First-principles data

At the DFT (r2SCAN) level, Ba2Ge2Si [C2/m] shows an interband contribution to ε2 at 0.5 eV of 36, an interband contribution to ε2 at 0.75 eV of 25, an interband contribution to ε2 at 1 eV of 19, an interband contribution to ε2 at 1.25 eV of 13, an interband contribution to ε2 at 1.5 eV of 12 and an interband contribution to ε2 at 2 eV of 12.
According to DFT (r2SCAN), Hf3Pt12Zn [P4/mmm, #123] has an interband contribution to ε2 at 0.5 eV of 33, an interband contribution to ε2 at 0.75 eV of 18, an interband contribution to ε2 at 1 eV of 18, an interband contribution to ε2 at 1.25 eV of 21, an interband contribution to ε2 at 1.5 eV of 25 and an interband contribution to ε2 at 2 eV of 43.
At the DFT (r2SCAN) level, Sr2Mg4GaSn3 [P-4m2, #115] shows an interband contribution to ε2 at 3 eV of 22 and an interband contribution to ε2 at 5 eV of 4.6.
At the DFT (r2SCAN) level, Ca2IrZn3 [P63/mmc] shows an interband contribution to ε2 at 3 eV of 9.9 and an interband contribution to ε2 at 5 eV of 4.4.
According to DFT (r2SCAN), Nb14WRh [Cmmm, #65] has an interband contribution to ε2 at 0.5 eV of 110, an interband contribution to ε2 at 0.75 eV of 51, an interband contribution to ε2 at 1 eV of 43, an interband contribution to ε2 at 1.25 eV of 35, an interband contribution to ε2 at 1.5 eV of 29 and an interband contribution to ε2 at 2 eV of 25.
According to DFT (r2SCAN), Sr2Zn3AlSn4 [P-4m2, #115] has an interband contribution to ε2 at 3 eV of 20 and an interband contribution to ε2 at 5 eV of 4.7.
At the r2SCAN+rVV10 level, Ba2Sn2S5 [C2/m, #12] shows an interband contribution to ε2 at 3 eV of 3.3 and an interband contribution to ε2 at 5 eV of 6.7.
According to DFT (r2SCAN), InTa2S6 [P-3m1, #164] has an interband contribution to ε2 at 0.5 eV of 10, an interband contribution to ε2 at 0.75 eV of 8.6, an interband contribution to ε2 at 1 eV of 7.1, an interband contribution to ε2 at 1.25 eV of 7.5, an interband contribution to ε2 at 1.5 eV of 11 and an interband contribution to ε2 at 2 eV of 8.7.
At the DFT (r2SCAN) level, TiNi2Cu2 [Immm, #71] shows an interband contribution to ε2 at 0.5 eV of 55, an interband contribution to ε2 at 0.75 eV of 39, an interband contribution to ε2 at 1 eV of 32, an interband contribution to ε2 at 1.25 eV of 25, an interband contribution to ε2 at 1.5 eV of 25 and an interband contribution to ε2 at 2 eV of 25.
According to r2SCAN+rVV10, Ba2RhCuSb2 [P-6m2, #187] has an interband contribution to ε2 at 3 eV of 6.7 and an interband contribution to ε2 at 5 eV of 5.5.
According to DFT (r2SCAN), Ca2PtZn3Ga4 [P-4m2, #115] has an interband contribution to ε2 at 0.5 eV of 76, an interband contribution to ε2 at 0.75 eV of 45, an interband contribution to ε2 at 1 eV of 23, an interband contribution to ε2 at 1.25 eV of 16, an interband contribution to ε2 at 1.5 eV of 19 and an interband contribution to ε2 at 2 eV of 13.
According to DFT (r2SCAN), Zr2Pt9Cu [P4/mmm, #123] has an interband contribution to ε2 at 0.5 eV of 51, an interband contribution to ε2 at 0.75 eV of 32, an interband contribution to ε2 at 1 eV of 26, an interband contribution to ε2 at 1.25 eV of 22, an interband contribution to ε2 at 1.5 eV of 30 and an interband contribution to ε2 at 2 eV of 36.
At the DFT (r2SCAN) level, Ca2Ir2ZnGe3 [Cm, #8] shows an interband contribution to ε2 at 3 eV of 9.9 and an interband contribution to ε2 at 5 eV of 7.1.
At the DFT (r2SCAN) level, LaNi2Bi2 [P4/nmm, #129] shows an interband contribution to ε2 at 3 eV of 14 and an interband contribution to ε2 at 5 eV of 10.
At the DFT (r2SCAN) level, Mg3AgGa2 [P4/mmm, #123] shows an interband contribution to ε2 at 0.5 eV of 134, an interband contribution to ε2 at 0.75 eV of 74, an interband contribution to ε2 at 1 eV of 36, an interband contribution to ε2 at 1.25 eV of 16, an interband contribution to ε2 at 1.5 eV of 9.5 and an interband contribution to ε2 at 2 eV of 7.4.
At the DFT (r2SCAN) level, ScFeIr [Imma, #74] shows an interband contribution to ε2 at 3 eV of 17 and an interband contribution to ε2 at 5 eV of 8.4.
At the DFT (r2SCAN) level, Ta3Ru4Ga [P4/mmm, #123] shows an interband contribution to ε2 at 3 eV of 28 and an interband contribution to ε2 at 5 eV of 15.
At the DFT (r2SCAN) level, BaPd2Si [Pnma, #62] shows an interband contribution to ε2 at 3 eV of 10 and an interband contribution to ε2 at 5 eV of 4.9.
According to DFT (r2SCAN), YNiRh2B [P4/mmm, #123] has an interband contribution to ε2 at 3 eV of 12 and an interband contribution to ε2 at 5 eV of 8.2.
According to DFT (r2SCAN), SrPt2Ge [Pnma, #62] has an interband contribution to ε2 at 3 eV of 12 and an interband contribution to ε2 at 5 eV of 6.2.
According to DFT (r2SCAN), Hf4NiRh [I422, #97] has an interband contribution to ε2 at 0.5 eV of 82, an interband contribution to ε2 at 0.75 eV of 75, an interband contribution to ε2 at 1 eV of 58, an interband contribution to ε2 at 1.25 eV of 42, an interband contribution to ε2 at 1.5 eV of 32 and an interband contribution to ε2 at 2 eV of 20.
According to DFT (r2SCAN), TaNb14Au [P4/mmm, #123] has an interband contribution to ε2 at 3 eV of 17 and an interband contribution to ε2 at 5 eV of 16.
At the DFT (r2SCAN) level, ScZrFeCu [F-43m, #216] shows an interband contribution to ε2 at 0.5 eV of 75, an interband contribution to ε2 at 0.75 eV of 31, an interband contribution to ε2 at 1 eV of 22, an interband contribution to ε2 at 1.25 eV of 24, an interband contribution to ε2 at 1.5 eV of 20 and an interband contribution to ε2 at 2 eV of 14.
At the DFT (r2SCAN) level, BaAu2Zn5 [Immm, #71] shows an interband contribution to ε2 at 0.5 eV of 71, an interband contribution to ε2 at 0.75 eV of 43, an interband contribution to ε2 at 1 eV of 44, an interband contribution to ε2 at 1.25 eV of 34, an interband contribution to ε2 at 1.5 eV of 29 and an interband contribution to ε2 at 2 eV of 21.